Computed values

Compound; Space group; experiment; Method; Result
Na₃B₃O₄(OH)₄; #9; -; r2SCAN; "position of the strongest Raman peak 3418 cm-1; integrated intensity of the strongest Raman line as a percentage of the total 14; differential Raman cross section per unit volume of the strongest line 21 ×10⁻⁹ per cm per sr; total Raman scattering efficiency S 150 ×10⁻⁹ per cm per sr; orientationally averaged clamped-ion permittivity 2.30"
lithium tartrate; #20; -; r²SCAN+rVV10 and r²SCAN; "position of the strongest Raman peak 3163 cm-1; integrated intensity of the strongest Raman line as a percentage of the total 24; differential Raman cross section per unit volume of the strongest line 72 ×10⁻⁹ per cm per sr; total Raman scattering efficiency S 290 ×10⁻⁹ per cm per sr; orientationally averaged clamped-ion permittivity 2.37"
Ba₅Nb₄O₁₅; #164; -; r2SCAN; "position of the strongest Raman peak 758 cm-1; integrated intensity of the strongest Raman line as a percentage of the total 38; differential Raman cross section per unit volume of the strongest line 560 ×10⁻⁹ per cm per sr; total Raman scattering efficiency S 1500 ×10⁻⁹ per cm per sr; orientationally averaged clamped-ion permittivity 4.64"
brownmillerite Sr₂In₂O₅; #46; -; r2SCAN; "position of the strongest Raman peak 634 cm-1; integrated intensity of the strongest Raman line as a percentage of the total 51; differential Raman cross section per unit volume of the strongest line 220 ×10⁻⁹ per cm per sr; total Raman scattering efficiency S 440 ×10⁻⁹ per cm per sr; orientationally averaged clamped-ion permittivity 3.86"
SrZnPF; #129; -; r2SCAN; "position of the strongest Raman peak 234 cm-1; integrated intensity of the strongest Raman line as a percentage of the total 28; differential Raman cross section per unit volume of the strongest line 200 ×10⁻⁹ per cm per sr; total Raman scattering efficiency S 730 ×10⁻⁹ per cm per sr; orientationally averaged clamped-ion permittivity 6.24"
51R-silicon carbide; -; SiC (phase not stated): electronic permittivity 6.7 (table mostly at 300 K); r2SCAN; "position of the strongest Raman peak 787 cm-1; integrated intensity of the strongest Raman line as a percentage of the total 35; differential Raman cross section per unit volume of the strongest line 56 ×10⁻⁹ per cm per sr; total Raman scattering efficiency S 160 ×10⁻⁹ per cm per sr; orientationally averaged clamped-ion permittivity 6.62"
Ag2SnSiS4; Pmn21; -; r2SCAN; "position of the strongest Raman peak 389 cm-1; integrated intensity of the strongest Raman line as a percentage of the total 14; differential Raman cross section per unit volume of the strongest line 1100 ×10⁻⁹ per cm per sr; total Raman scattering efficiency S 7700 ×10⁻⁹ per cm per sr; orientationally averaged clamped-ion permittivity 7.19"
ZnGa2Se2S2; C2; -; r2SCAN; "position of the strongest Raman peak 137 cm-1; integrated intensity of the strongest Raman line as a percentage of the total 27; differential Raman cross section per unit volume of the strongest line 820 ×10⁻⁹ per cm per sr; total Raman scattering efficiency S 3000 ×10⁻⁹ per cm per sr; orientationally averaged clamped-ion permittivity 6.11"
marcasite-type FeSe2; Pnnm; -; r2SCAN; "position of the strongest Raman peak 194 cm-1; integrated intensity of the strongest Raman line as a percentage of the total 84; differential Raman cross section per unit volume of the strongest line 41000 ×10⁻⁹ per cm per sr; total Raman scattering efficiency S 49000 ×10⁻⁹ per cm per sr; orientationally averaged clamped-ion permittivity 18.06"
cesium 5-azidotetrazolate; #19; -; r2SCAN; "position of the strongest Raman peak 69 cm-1; integrated intensity of the strongest Raman line as a percentage of the total 13; differential Raman cross section per unit volume of the strongest line 130 ×10⁻⁹ per cm per sr; total Raman scattering efficiency S 1000 ×10⁻⁹ per cm per sr; orientationally averaged clamped-ion permittivity 2.56"
Ga₇Te₁₀; #155; -; r²SCAN+rVV10 and r²SCAN; "position of the strongest Raman peak 140 cm-1; integrated intensity of the strongest Raman line as a percentage of the total 23; differential Raman cross section per unit volume of the strongest line 7700 ×10⁻⁹ per cm per sr; total Raman scattering efficiency S 34000 ×10⁻⁹ per cm per sr; orientationally averaged clamped-ion permittivity 9.02"
strontium nickelate; #186; -; r²SCAN+U and r²SCAN; "position of the strongest Raman peak 666 cm-1; integrated intensity of the strongest Raman line as a percentage of the total 57; differential Raman cross section per unit volume of the strongest line 2000 ×10⁻⁹ per cm per sr; total Raman scattering efficiency S 3500 ×10⁻⁹ per cm per sr; orientationally averaged clamped-ion permittivity 5.57"
tungsten dichloride dioxide; #26; -; r²SCAN+rVV10 and r²SCAN; "position of the strongest Raman peak 798 cm-1; integrated intensity of the strongest Raman line as a percentage of the total 27; differential Raman cross section per unit volume of the strongest line 1600 ×10⁻⁹ per cm per sr; total Raman scattering efficiency S 5800 ×10⁻⁹ per cm per sr; orientationally averaged clamped-ion permittivity 3.50"
NbS₂Cl₂; #12; -; r²SCAN+rVV10 and r²SCAN; "position of the strongest Raman peak 599 cm-1; integrated intensity of the strongest Raman line as a percentage of the total 38; differential Raman cross section per unit volume of the strongest line 1200 ×10⁻⁹ per cm per sr; total Raman scattering efficiency S 3000 ×10⁻⁹ per cm per sr; orientationally averaged clamped-ion permittivity 5.14"
Ba2VN3; Cmce; -; r2SCAN; "position of the strongest Raman peak 813 cm-1; integrated intensity of the strongest Raman line as a percentage of the total 19; differential Raman cross section per unit volume of the strongest line 850 ×10⁻⁹ per cm per sr; total Raman scattering efficiency S 4600 ×10⁻⁹ per cm per sr; orientationally averaged clamped-ion permittivity 6.43"
Ba₇Pt(BO₃)₆; #148; -; r2SCAN; "position of the strongest Raman peak 1208 cm-1; integrated intensity of the strongest Raman line as a percentage of the total 15; differential Raman cross section per unit volume of the strongest line 220 ×10⁻⁹ per cm per sr; total Raman scattering efficiency S 1400 ×10⁻⁹ per cm per sr; orientationally averaged clamped-ion permittivity 3.42"
ordered Mg₀.₂₅Zn₀.₇₅Se; #215; -; r2SCAN; "position of the strongest Raman peak 78 cm-1; integrated intensity of the strongest Raman line as a percentage of the total 73; differential Raman cross section per unit volume of the strongest line 53 ×10⁻⁹ per cm per sr; total Raman scattering efficiency S 72 ×10⁻⁹ per cm per sr; orientationally averaged clamped-ion permittivity 5.78"
Heusler ScPd₂Al; -; -; r2SCAN; position of the strongest Raman peak 101 cm-1
Bi₃W₂SbO₁₂; #1; -; r2SCAN; "position of the strongest Raman peak 796 cm-1; integrated intensity of the strongest Raman line as a percentage of the total 17; differential Raman cross section per unit volume of the strongest line 730 ×10⁻⁹ per cm per sr; total Raman scattering efficiency S 4300 ×10⁻⁹ per cm per sr; orientationally averaged clamped-ion permittivity 5.65"
calcium lanthanum sulfide; #122; -; r2SCAN; "position of the strongest Raman peak 170 cm-1; integrated intensity of the strongest Raman line as a percentage of the total 37; differential Raman cross section per unit volume of the strongest line 540 ×10⁻⁹ per cm per sr; total Raman scattering efficiency S 1400 ×10⁻⁹ per cm per sr; orientationally averaged clamped-ion permittivity 6.63"
dolomite-type SrSn(BO₃)₂; #148; -; r2SCAN; "position of the strongest Raman peak 426 cm-1; integrated intensity of the strongest Raman line as a percentage of the total 65; differential Raman cross section per unit volume of the strongest line 100 ×10⁻⁹ per cm per sr; total Raman scattering efficiency S 160 ×10⁻⁹ per cm per sr; orientationally averaged clamped-ion permittivity 3.01"
Ba₂ZnMoN₄; #59; -; r2SCAN; "position of the strongest Raman peak 900 cm-1; integrated intensity of the strongest Raman line as a percentage of the total 24; differential Raman cross section per unit volume of the strongest line 660 ×10⁻⁹ per cm per sr; total Raman scattering efficiency S 2800 ×10⁻⁹ per cm per sr; orientationally averaged clamped-ion permittivity 5.98"
alpha-BaCu₂Se₂; -; -; r2SCAN; "position of the strongest Raman peak 73 cm-1; integrated intensity of the strongest Raman line as a percentage of the total 19; differential Raman cross section per unit volume of the strongest line 870 ×10⁻⁹ per cm per sr; total Raman scattering efficiency S 4500 ×10⁻⁹ per cm per sr; orientationally averaged clamped-ion permittivity 8.97"
RhSbTe; #198; -; r2SCAN; "position of the strongest Raman peak 176 cm-1; integrated intensity of the strongest Raman line as a percentage of the total 52; differential Raman cross section per unit volume of the strongest line 30000 ×10⁻⁹ per cm per sr; total Raman scattering efficiency S 58000 ×10⁻⁹ per cm per sr; orientationally averaged clamped-ion permittivity 23.16"